buckled-dimer Si0.5Ge0.5(100)p(2×2) surface without adsorbates, S atom (in F3S; bonded to 3 F, and to Ge of the surface) of reacted SF6 (split into F3S (on Ge), F (on Ge) and 2 × F (on Si)), adsorption density 0.82 nm⁻² by r²SCAN ΔSCF on r²SCAN+rVV10 geometries (remark: its lab check passed, but had no case like this; one random arrangement of the alloy; other products may be lower; less sure, as electrons probably drifted into a level that the hole pulls down) => S 2p3/2 core-level binding energy (CLBE, from the surface's pre-adsorption vacuum level, aligned to one measured peak) 171.11 eV